Computed values

Task: estimate the r²SCAN ΔSCF result for a Ga atom (neighbours O at 1.76, 1.86, 1.90 and 2.13 Å; nearest metal Zn at 2.76 Å; 2.57 Å from the defect) at an O vacancy (charge +2; the missing O was bonded to 1 In and 2 Ga; nearest metals In at 2.1 Å, Ga at 2.6 Å, Ga at 2.6 Å, In at 3.3 Å and Zn at 3.4 Å) in InGaZnO4 (amorphous, low density, 5.53 g/cm³) (remark: not checked against measurements; a learned potential made the glass; without the cell's charged background, about 0.2 eV higher per unit of positive charge).
Answer: ΔBE(Ga 2p) relative to the Ga mean in the defect-free film 0.83 eV